| Crystal | System | Theory | Remark | Result |
|---|---|---|---|---|
| Si–Si bond oxidation in Si(OH)3-SiH3 (Si cluster model) by aqueous HO2⁻ | 1 further explicit water, etchant at 1 mol/L, multistep oxidation | ωB97M-V/SMD//B3LYP-D4 | this method missed its lab check; the change with temperature is unreliable; with so few waters the separated reactants lie too high, so the etchant seems too reactive | ΔG‡ at 80 °C (maximum rise in G from the reactants or any prior minimum) 29.3 kJ/mol; log10 of the per-bond transition state theory rate in s⁻¹ at 80 °C in 1 M etchant 8.5 |
| the aqueous equilibrium [CoF5(H2O)]²⁻ + F⁻ ⇌ [CoF6]³⁻ + H2O | - | r2SCAN-D4/SMD//B3LYP-D4 with 12 explicit outer waters | the same calculation in ωB97M-V/SMD missed its lab check; the method's mean absolute error on like measurements is 1.9 log units; a species may have a lower form | base-10 logarithm of the binding constant K at 25 °C -4.3 |